Simulation summary

When orthorhombic GaAl4SbAs4 [Imm2] is calculated with r²SCAN+D3(BJ) (remark: doubtful: it includes the strain energy of another functional's geometry), the E_form is -0.5 eV per atom. We ran DFT-PBEsol on rhombohedral Y3Cd2Al7 [R-3m] and found that its E_form is -0.4 eV per atom. When rhombohedral Pb4SnSe5 [R-3m] is calculated with DFT-HSE06, the E_form is -0.6 eV per atom. We ran MS2 on NaSnF2Br [P21/m] (remark: doubtful: it includes the strain energy of another functional's geometry) and found that its E_form is -2.0 eV per atom. When Co4Al3Si [R3] is calculated with DFT (LDA) (remark: doubtful: it includes the strain energy of another functional's geometry), the E_form is -0.6 eV per atom. We ran r²SCAN+SOC on orthorhombic Sc2Ti2BiSb [Cmcm] (remark: doubtful: it includes the strain energy of another functional's geometry) and found that its E_form is -0.6 eV per atom. We ran DFT-PBEsol on tetragonal Cd3Lu4Ga [P4/mmm] and found that its E_form is -0.4 eV per atom. When cubic CsNa2Sb [Fm-3m] is calculated with RPA@r²SCAN (remark: doubtful: it includes the strain energy of another functional's geometry), the E_form is -0.5 eV per atom. We ran BEEF-vdW on triclinic AlGa3TeSeS2 [P1] (P1 ordered phase, 50% dissimilar pairs) (remark: doubtful: it includes the strain energy of another functional's geometry) and found that its E_form is -0.6 eV per atom. We ran PET-OMat-S (machine-learned potential) on Ta2Cd [I4/mmm] and found that its E_form is 0.3 eV per atom. When rhombohedral Mg3Pt2In2 [R-3m] is calculated with MACE-MPA-0 (machine-learned potential), the E_form is -0.6 eV per atom. When Ir3Si [Fm-3m] is calculated with RPA@PBEsol (remark: doubtful: it includes the strain energy of another functional's geometry), the E_form is 0.3 eV per atom. Experimentally, Ir3Si (I4/mcm) has a formation enthalpy of -36.7 kcal/mol (298 K).